The band of the antisymmetric Si-C stretch of CH3 bonded to Si (mixed with the skeletal bend at Si bonded to two C, Cl and O; rock of CH3 bonded to Si; one mode per cell) at the reacting site after the step O-H* + SiMe3Cl → O-SiMe2Cl* + CH4 on low-cristobalite SiO2(101) (single-silanol coverage: 4.9 nm⁻²) (simulation cell of 1.6 nm²) was studied in GGA-PBEsol (remark: not checked against measurements; the product may have lower forms; rough, from few k-points), where its infrared band strength per cell, summed over the two in-plane axes equals 110 km/mol.
The band of the As-H stretch of AsH2 bonded to Si (2 modes per cell) at the reacting site after the step AsH3(g) → AsH2* + H* (at the two atoms of one dimer (bare Si and bare Si)) on clean 2×1-reconstructed Si(001) surface (simulation cell of 2.4 nm²) was studied in GGA-PBEsol (remark: not checked against measurements; the product may have lower forms; rough, from few k-points), where its infrared band strength per cell, summed over the two in-plane axes equals 61 km/mol.
The band of the bend of NH bonded to two Si (2 modes per cell) at the reacting site after the step N-H* + SiH3(NiPr2) → N-SiH3* + HNiPr2 on β-Si3N4(0001) with NH2 and NH coverages of 6.0 and 6.0 nm⁻² (simulation cell of 1.5 nm²) was studied in rev-vdW-DF2 (remark: not checked against measurements; the product may have lower forms), where its infrared intensity I⊥ (per cell, field perpendicular to the surface plane) equals 83 km/mol.
The band of the O-H stretch of hydrogen-bonded OH bonded to two Hf (one mode per cell) at the reacting site after the step OH* + EtSH → SEt* + H2O on hydroxylated m-HfO2(-111) with 2.3 terminal and 2.3 bridging OH groups per nm² (simulation cell of 1.3 nm²) was studied in GGA-PBEsol (remark: not checked against measurements; the product may have lower forms; rough, from few k-points), where its infrared band strength per cell, summed over the two in-plane axes equals 2300 km/mol.